First-principles data

With PBEsol, we obtain for rhombohedral SnSi7 (R3m, rhombohedral) a density of 3.028 g/cm³, a mean distance to the nearest neighbour of 2.374 Å, a lattice constant a of 3.932 Å, a lattice constant c of 38.74 Å and a mean distance from the Sn site to its 4 nearest neighbours of 2.522 Å.